Computed values

compound; symmetry; system; functional; result
YPd5Al2; I4/mmm; -; r2SCAN; "crystal density 8.92 g/cm³; energy relative to competing phases -36 meV per atom; cohesive energy per atom 4.93 eV atom⁻¹; DOS at the Fermi level 0.24 per eV per atom"
trigonal Ir2LaO6; P-31m; neutral O-site vacancy (V_O); r2SCAN; net magnetic moment of the vacancy supercell relative to the pristine supercell 0.00 μ_B